First-principles data

Crystal, Space group, System, Method, Remark, Enthalpy of formation [eV/atom]
Ag4Sr3Si2, "C2/m, no. 12", -, r2SCAN, -, -0.33
Sn4TaS6Se4, "P3m1, no. 156", -, HSE06+D3(BJ), -, -0.62
C7H5Cl2NO2, "P-1, no. 2", -, r2SCAN, doubtful: it includes the strain energy of another functional's geometry, -0.23
NbTaS2Se2, C2/m, -, HSE06+D3(BJ), doubtful: it includes the strain energy of another functional's geometry, -1.05
Bi2InCo2, "P2_1/m, no. 11", -, r2SCAN, doubtful: it includes the strain energy of another functional's geometry, 0.32
TlRhFeZr, "F-43m, no. 216", -, HSE06, doubtful: it includes the strain energy of another functional's geometry, -0.09
C6Cl4BrNO, "P2_1, no. 4", -, LDA, -, -0.13
IrTi3, "Fm-3m, no. 225", -, LDA, not the ground state; doubtful: it includes the strain energy of another functional's geometry, -0.51
PtPdLaGe2, "F222, no. 22", "chemically ordered, F222", HSE06, doubtful: it includes the strain energy of another functional's geometry, -1.02
Al3Ni4Ti, "I4/mmm, no. 139", -, r2SCAN, -, -0.66
TiW2ZrC4, "C2/m, no. 12", -, PBEsol, -, -0.49
Ag3MnTi4, "P4/mmm, no. 123", -, r2SCAN, -, -0.01
Rb3K2LiSb2, R-3m, -, r2SCAN, -, -0.57
Au8Ni, "I4/mmm, no. 139", -, PBEsol, -, 0.03
Ga4In3N4As3, "R3m, no. 160", -, SevenNet-l3i5 (machine-learned potential), -, 0.00
Zn4HgCdTe6, "P3m1, no. 156", -, MACE-MPA-0+D3(BJ) (machine-learned potential), -, -0.31